- Fe1 Ga2 Ni5 [I4/mmm]: LDA (remark: doubtful: it includes the strain energy of another functional's geometry) formation energy -0.26 eV/atom
- Ba1 Mg3 Se4 [Pm-3m]: PET-OMAD-S (machine-learned potential) formation energy -1.18 eV/atom
- Cu1 Ge1 Ta1 [I4/mmm]: PBEsol+SOC (remark: doubtful: it includes the strain energy of another functional's geometry) formation energy -0.23 eV/atom
- In1 O2 V1 [R-3m]: r²SCAN formation energy -1.99 eV/atom
- Al2 As1 In3 N4 [R3m]: PET-OMat-S (machine-learned potential) formation energy -0.27 eV/atom
- Ca1 O4 Zn3 [Amm2]: r2SCAN+D3(BJ) (remark: doubtful: it includes the strain energy of another functional's geometry) formation energy -1.95 eV/atom
- Na1 Rb1 S1 [F-43m]: LDA formation energy -1.18 eV/atom
- Ge1 La1 Pt1 [P63/mmc]: MACE-MPA-0 (machine-learned potential) formation energy -1.09 eV/atom